r2SCAN ΔSCF run on monoclinic HfO2 (P21/c), Nb on Hf's site next to interstitial N, charge +2, atom: Nb with 7 O at 2.03 to 2.19 Å and 1 N at 2.07 Å, part of the defect (remark: such values missed their lab check, which had only other elements) finished: Nb 3d core-level shift with respect to Nb_Hf in the +1 charge state = -0.11 eV, initial-state contribution to the Nb 3d core-level shift relative to substitutional Nb on the Hf site in charge state +1 = 0.02 eV, core-hole screening contribution to the Nb 3d binding-energy shift with respect to substitutional Nb_Hf with charge +1 = -0.13 eV